Within r2SCAN, ZnNbO3F (C2/m) is found to have a formation energy per atom of -2.61 eV per atom.

Mg5Pt6Au (Immm) was studied in r2SCAN, where its density of states at the Fermi energy including spin-orbit interaction equals 0.27 per eV per atom.